{"compound": "4H-SiC", "space_group": "P63mc", "system": "As on Si's site, 4H polytype, quasi-cubic (k) Si site, charge +1, no free-carrier scattering, 1e20 defects/cm³, averaged over directions", "method": "r2SCAN + T-matrix and Boltzmann transport", "remark": "this method missed its lab check on dopants that give free carriers; the defect's scattering is probably a little low", "lattice thermal conductivity at 300 K (free paths limited by boundaries to 20 nm) [W/(m K)]": 26.3, "lattice thermal conductivity at 300 K (free paths limited by boundaries to 100 nm) [W/(m K)]": 58.3, "lattice thermal conductivity at 300 K (free paths limited by boundaries to 1000 nm) [W/(m K)]": 112}
{"compound": "ZnInGaO4", "space_group": "R3m, no. 160", "system": "phosphorus at the zinc position (P_{Zn}), ordered host, defect charge +3, defect density 1E20/cm³, carrier scattering of phonons omitted, direction-averaged", "method": "r2SCAN + T-matrix and Boltzmann transport", "remark": "this method missed its lab check on dopants that give free carriers; the defect's scattering is probably a little low; the real, disordered material conducts heat much less well", "lattice thermal conductivity at 300 K (with only the defect's force-constant change) [W/(m K)]": 16.5}
{"compound": "AlN", "system": "selenium at the nitrogen position (Se_{N}), -1 charge state, excluding phonon scattering by free carriers, isotropic average", "method": "HSE06 (partly with r2SCAN force constants) + T-matrix and Boltzmann transport", "remark": "the same calculation in r2SCAN missed its lab check on dopants that give free carriers; the defect's scattering is probably a little low", "lattice thermal conductivity at 300 K (1e17 defects/cm³) [W/(m K)]": 338, "lattice thermal conductivity at 300 K (1e18 defects/cm³) [W/(m K)]": 325, "lattice thermal conductivity at 300 K (1e19 defects/cm³) [W/(m K)]": 251, "lattice thermal conductivity at 300 K (1e20 defects/cm³) [W/(m K)]": 114, "lattice thermal conductivity at 300 K (1e21 defects/cm³) [W/(m K)]": 37.3}
{"compound": "Si", "system": "substitutional tantalum (Ta_{Si}), charge state -1, 2 unpaired electrons, free-carrier scattering neglected, defect concentration 1 × 10²⁰ cm⁻³", "method": "HSE06 (partly with r2SCAN force constants) + T-matrix and Boltzmann transport", "remark": "the same calculation in r2SCAN missed its lab check on dopants that give free carriers; leaves out scattering by the defect's spin or reorientation; from a small supercell, whose images affect the defect strongly", "lattice thermal conductivity at 300 K (free paths limited by boundaries to 20 nm) [W/(m K)]": 12.5, "lattice thermal conductivity at 300 K (free paths limited by boundaries to 100 nm) [W/(m K)]": 22.5, "lattice thermal conductivity at 300 K (free paths limited by boundaries to 1000 nm) [W/(m K)]": 31.5}